Calculated properties

crystal; space group; system; method; result
ordered TiTa0.5Nb0.5CoAl5; No. 139; -; r²SCAN; cell volume per atom 14.9 Å³ per atom
MnTaNb intermetallic; No. 156; lattice fixed to that of TiTaNb; PBEsol; elastic-constant Debye temperature TD 269.0 K